DFT results

When substitutional Nb on the Ti site (Nb_Ti) (site 1 of 5) in tetragonal Ta3Ti5N4 in P4mm (1 in 20) is calculated with DFT (PBEsol), the DOS near E_F (about ±0.4 eV) is 0.733 states/eV per atom.
When a neutral Sn vacancy in TiNb2Sn in P42/mmc (32-atom cell) is calculated with BLYP (remark: doubtful: the average over energy may be far from the value at the Fermi level itself, and can even change the other way), the DOS near E_F (about ±0.4 eV) is 1.316 states/eV per atom.
We ran DFT (PBEsol) on a neutral vacancy on the Hf sublattice (V_Hf) in trigonal Bi2NiZr3Hf3 in P31m (27-atom cell) and found that its DOS near E_F (about ±0.4 eV) is 0.823 states/eV per atom.
We ran DFT (PBEsol) on Y3Co3In in Cmcm and found that its DOS near E_F (about ±0.4 eV) is 0.938 states/eV per atom, its spin polarisation of the electronic states near the Fermi level is -7.71 % and its maximum local spin moment is 0.481 μB.
When substitutional Mo on the Hf site (Mo_Hf) in tetragonal ordered Hf0.5Ti0.5Ag in P4mm (1 in 8) is calculated with r2SCAN meta-GGA, the DOS near E_F (about ±0.4 eV) is 0.579 states/eV per atom.
We ran HSE06 hybrid DFT on substitutional Ta on the W site (Ta_W) in tetragonal CrMo2W in P4mm (1 in 8) and found that its DOS near E_F (about ±0.4 eV) is 0.387 states/eV per atom.
When a neutral vacancy on the Sc sublattice (V_Sc) (next to 8 Mg and 4 Sc) in tetragonal HfSc4Mg3 in P4/mmm (32-atom cell) is calculated with HSE06 hybrid DFT, the DOS near E_F (about ±0.4 eV) is 0.716 states/eV per atom.
When hexagonal Ni3Co3Mn in P6_3/m is calculated with r2SCAN meta-GGA, the DOS near E_F (about ±0.4 eV) is 0.857 states/eV per atom, the spin polarisation of the electronic states near the Fermi level is -61.34 % and the maximum local spin moment is 3.466 μB.
We ran r²SCAN+SOC on substitutional Cd on the Ta site (Cd_Ta) in alpha-tantalum hemicarbide (1 in 18) and found that its DOS near E_F (about ±0.4 eV) is 0.247 states/eV per atom.
When substitutional Sc on the Nb site (Sc_Nb) in tetragonal Mo2W5Nb in I4/mmm (1 in 4) is calculated with DFT (PBEsol), the DOS near E_F (about ±0.4 eV) is 0.447 states/eV per atom.
When orthorhombic In2ScS4 in Imma is calculated with rev-vdW-DF2, the DOS near E_F (about ±0.4 eV) is 0.412 states/eV per atom.
When a neutral vacancy on the Si sublattice (V_Si) (6-fold site) in trigonal Nb10Si7 in P-31m (34-atom cell) is calculated with r²SCAN+SOC (remark: doubtful: the average over energy may be far from the value at the Fermi level itself, and can even change the other way), the DOS near E_F (about ±0.4 eV) is 0.560 states/eV per atom.
We ran DFT (PBEsol) on substitutional Au on the Ir site (Au_Ir) (site 2 of 2) in hexagonal Ir6CrTi in P-6m2 (1 in 18) and found that its DOS near E_F (about ±0.4 eV) is 0.617 states/eV per atom.
We ran optB88-vdW on Ca2Cu4PtGe3 in P-4m2 and found that its DOS near E_F (about ±0.4 eV) is 0.392 states/eV per atom.
When substitutional Sb on the Fe site (Sb_Fe) (next to 8 Fe) in D03 triiron aluminide (1 in 24) is calculated with DFT (PBEsol), the DOS near E_F (about ±0.4 eV) is 1.133 states/eV per atom, the spin polarisation of the electronic states near the Fermi level is -14.51 %, the net spin magnetic moment per cell is 39.88 μB and the maximum local spin moment is 2.409 μB.
When substitutional N on the S site (N_S) (2-fold site) in monoclinic ordered In0.5Al0.5S in C2/m (1 in 16) is calculated with DFT-LDA, the DOS near E_F (about ±0.4 eV) is 0.103 states/eV per atom.